{"formula": "RhCu₃Al₆", "sg": "P3m1", "xc": "r²SCAN", "bulk modulus B_0 [GPa]": 127}
{"formula": "Mg₄NiRhPt₂Sb₄", "sg": "I222", "xc": "PET-OMat-S (machine-learned potential)", "bulk modulus B_0 [GPa]": 76}
{"formula": "Hf₂ZrTi₃Sn₃", "sg": "Amm2", "xc": "GGA-PBEsol", "bulk modulus B_0 [GPa]": 124}
{"formula": "Li₂MnCl₄", "sg": "I4̄2m", "xc": "GGA-PBEsol", "bulk modulus B_0 [GPa]": 12}
{"formula": "Pt₄PdNi₅", "sg": "P4/mmm", "xc": "PET-OMat-S (machine-learned potential)", "bulk modulus B_0 [GPa]": 204}
{"formula": "CrB₃", "sg": "R3̄m", "xc": "GGA-PBEsol", "bulk modulus B_0 [GPa]": 266}
{"formula": "YGe₃", "sg": "Cmcm", "xc": "GGA-PBEsol", "bulk modulus B_0 [GPa]": 83}
{"formula": "Y₂Au₃Si", "sg": "Pmm2", "xc": "MACE-MPA-0 (machine-learned potential)", "bulk modulus B_0 [GPa]": 94}
{"formula": "Mo4CrW5Co2", "sg": "C2/m", "xc": "r²SCAN", "bulk modulus B_0 [GPa]": 275}
{"formula": "Ag₄Cd₅Al", "sg": "P4/mmm", "xc": "MACE-MPA-0 (machine-learned potential)", "bulk modulus B_0 [GPa]": 60}
{"formula": "In₂TeS₄", "sg": "C2/m", "xc": "PET-OMat-S+D3(BJ) (machine-learned potential)", "bulk modulus B_0 [GPa]": 19}
{"formula": "FeCoNi₆", "sg": "P4/mmm", "xc": "PET-OMat-S (machine-learned potential)", "bulk modulus B_0 [GPa]": 173}
{"formula": "CuPtF₆", "sg": "P3̄1c", "xc": "SevenNet-0 (machine-learned potential)", "bulk modulus B_0 [GPa]": 36}
{"formula": "Mg2SnSe4", "sg": "I-42m", "xc": "PET-MAD-S 1.6+D3(BJ) (machine-learned potential)", "bulk modulus B_0 [GPa]": 30}
{"formula": "ScInS₂", "sg": "R3̄m", "xc": "GGA-PBEsol", "bulk modulus B_0 [GPa]": 54}
{"formula": "Sn3STe2", "sg": "C2/m", "case": "on the lattice of Ge3STe2", "xc": "PET-OMat-S (machine-learned potential)", "bulk modulus B_0 [GPa]": 72}